DFT results

| Formula | Case | Method | Remark | Result |
|---|---|---|---|---|
| otherwise H-covered Ge(110) | band of the bend of GeH bonded to three Ge (4 modes per cell) at the reacting site after the step B2H6(g) → BH3* + BH3(g) (at two bonded surface atoms (bare Ge and bare Ge)), 1.4 nm² cell | r2SCAN+rVV10 | the product may have lower forms | harmonic wavenumber of the band's lowest mode 562 cm-1; harmonic wavenumber of the band's highest mode 587 cm-1 |
| hydroxylated m-HfO2(-111) with 2.3 terminal and 2.3 bridging OH groups per nm² | band of the bend of OH bonded to two Hf (the lower in wavenumber of 2 such; 2 modes per cell) at the reacting site before the step O-H* + Si(nPr)Cl3 → O-Si(nPr)Cl2* + HCl, 1.3 nm² cell | r2SCAN+rVV10 | such values missed their lab check in r2SCAN+rVV10 | harmonic wavenumber of the band's lowest mode 923 cm-1; harmonic wavenumber of the band's highest mode 943 cm-1 |
| Si(111)–CH3 at 100% coverage of the Si atop sites | band of the Si-C stretch of CH3 bonded to Si (9 modes per cell), 1.2 nm² cell | r2SCAN+rVV10 | - | harmonic wavenumber of the band's lowest mode 657 cm-1; harmonic wavenumber of the band's highest mode 680 cm-1 |
| low-cristobalite SiO2(101) (single-silanol coverage: 4.9 nm⁻²) | band of the Si-O stretch of OH bonded to Si (mixed with the bend of OH bonded to Si; motion of the slab's own bonds; the lower in wavenumber of 2 such; 2 modes per cell) at the reacting site before the step O-MoOCl3* + H2O → O-MoOCl2(OH)* + HCl (earlier: MoOCl4 binds at O-H and loses Cl as HCl), 1.6 nm² cell | r2SCAN+rVV10 | such values missed their lab check in r2SCAN+rVV10; less sure, as it couples to atoms that were held | harmonic wavenumber of the band's lowest mode 881 cm-1; harmonic wavenumber of the band's highest mode 900 cm-1; harmonic wavenumber (as seen by a field normal to the surface) 893 cm-1; harmonic wavenumber (as seen by a field parallel to the surface) 888 cm-1 |
| β-phase Si3N4 (0001) surface with areal densities of 6.0 NH2/nm² and 6.0 NH/nm² | band of the rock of NH2 bonded to Si (2 modes per cell) at the reacting site after the step N-H* + Si(nPr)Cl3 → N-Si(nPr)Cl2* + HCl, 1.5 nm² cell | r2SCAN+rVV10 | such values missed their lab check in r2SCAN+rVV10; the product may have lower forms | harmonic wavenumber of the band's lowest mode 875 cm-1; harmonic wavenumber of the band's highest mode 900 cm-1; harmonic wavenumber (as seen by a field normal to the surface) 899 cm-1; harmonic wavenumber (as seen by a field parallel to the surface) 883 cm-1 |
| bare Ag(111) surface | band of the rock of CH3 bonded to Si (the highest in wavenumber of 3 such; 3 modes per cell) at the reacting site after the step SiMe3(NMe2) → SiMe3* + NMe2*, 1.2 nm² cell | r2SCAN+rVV10 | such values missed their lab check in r2SCAN+rVV10; the product may have lower forms | harmonic wavenumber of the band's lowest mode 829 cm-1; harmonic wavenumber of the band's highest mode 851 cm-1 |